{"compound": "the second intermediate in the aqueous cleavage of the Si-N bond of SiF3-N(SiH3)2 (a cluster model of silicon nitride) by HF", "system": "2 further explicit waters, etchant at 1 mol/L, associative path; at this point: adduct", "method": "B3LYP-D4/C-PCM", "Si-N distance (bond to the leaving group) [Å]": 1.948}